Simulation summary

- 4H-SiC, Mg(Si)–B(Si) complex, 4H polytype, charge +1, spin 1, on the quasi-cubic site of Si and the quasi-cubic site of Si, about C1 symmetry, nucleus: Mg with 4 C at 2.15 to 2.29 Å, part of the defect, 2.15 Å from the atom with the most spin: DD-PBE0 on HSE06 geometries (remark: the sign means little, as η is near 1) ²⁵Mg quadrupolar coupling constant CQ -3.38 MHz
- periclase (MgO), point defect Hg(Mg), charge -1, spin 1/2, about Oh symmetry, nucleus: Mg with 6 O at 1.93 to 2.13 Å, 4.29 Å from the atom with the most spin, mean of 6 alike: DFT-HSE06 ²⁵Mg quadrupolar coupling constant CQ -11.0 MHz, ηQ 0.00, spin-up minus spin-down electron count in the atom's Voronoi cell 0.007 electrons, PAW-sphere s spin population of the atom 0.003 electrons, atomic p spin population ρp (PAW sphere) 0.002 electrons, d contribution to the site's PAW-sphere spin magnetisation 0.001 electrons